DFT results

ordered InTe₀.₅Se₀.₅ (R3m) by revPBE+D3(BJ) => volume 31.6 Å³/atom